First-principles data

crystal & space group & method & remark & result \\
\hline
MoPF6 & R-3 & MACE-MPA-0 (machine-learned potential) & doubtful: it relaxed to a cell whose proportions differ from the given one's by over 8% & shear modulus (Hill average) 24.98 GPa; Young's modulus (Hill average) 61.21 GPa; elastic constant C11 78.74 GPa; elastic constant C12 8.17 GPa; elastic constant C13 25.49 GPa; elastic constant C33 58.49 GPa \\
ordered Rb$_{0.5}$Cs$_{0.5}$O$_{3}$ & No. 65 & MACE-MPA-0 (machine-learned potential) & doubtful: it relaxed to a cell whose proportions differ from the given one's by over 8% & shear modulus (Hill average) 5.17 GPa; Young's modulus (Hill average) 13.89 GPa; Poisson's ratio (Hill average) 0.342; longitudinal speed of sound in a polycrystal 2.643 km/s; transverse speed of sound in a polycrystal 1.295 km/s; elastic Debye temperature 156.6 K \\
Au4Ag & I4/m & EAM (force field) & - & shear modulus (Hill average) 30.77 GPa; Young's modulus (Hill average) 86.67 GPa; elastic constant C11 190.2 GPa; elastic constant C12 134.8 GPa; elastic constant C13 146.8 GPa; elastic constant C33 179.1 GPa \\
PtNi$_{4}$ & No. 71 & EAM (force field) & - & shear modulus (Hill average) 71.15 GPa; Young's modulus (Hill average) 190.2 GPa; Poisson's ratio (Hill average) 0.337; longitudinal speed of sound in a polycrystal 4.802 km/s; transverse speed of sound in a polycrystal 2.382 km/s; elastic Debye temperature 353.8 K \\
Mg$_{3}$AlN$_{3}$ & No. 194 & PBEsol & - & shear modulus (Hill average) 15.92 GPa; Young's modulus (Hill average) 45.32 GPa; elastic constant C11 132.2 GPa; elastic constant C12 92.45 GPa; elastic constant C13 53.91 GPa; elastic constant C33 220.7 GPa \\
Sc$_{4}$MnRu & No. 59 & PET-OMat-S (machine-learned potential) & - & shear modulus (Hill average) 30.51 GPa; Young's modulus (Hill average) 79.48 GPa; Poisson's ratio (Hill average) 0.302; longitudinal speed of sound in a polycrystal 4.758 km/s; transverse speed of sound in a polycrystal 2.531 km/s; elastic Debye temperature 312.7 K \\
Hg$_{3}$Zn$_{3}$SeTe$_{5}$ & No. 156 & PET-MAD-S 1.6 (machine-learned potential) & - & shear modulus (Hill average) 17.33 GPa; Young's modulus (Hill average) 45.92 GPa; elastic constant C11 63.49 GPa; elastic constant C12 31.88 GPa; elastic constant C13 28.93 GPa; elastic constant C33 89.33 GPa \\
CsH3Cu2S2O10 & C2/m & r²SCAN & - & shear modulus (Hill average) 17.26 GPa; Young's modulus (Hill average) 42.42 GPa; Poisson's ratio (Hill average) 0.229; longitudinal speed of sound in a polycrystal 3.702 km/s; transverse speed of sound in a polycrystal 2.196 km/s; elastic Debye temperature 311.5 K \\